Task: estimate the r2SCAN result for orthorhombic HoErAg₂Se₄ in Cmm2.
Answer: conduction-band effective mass 0.46 m_0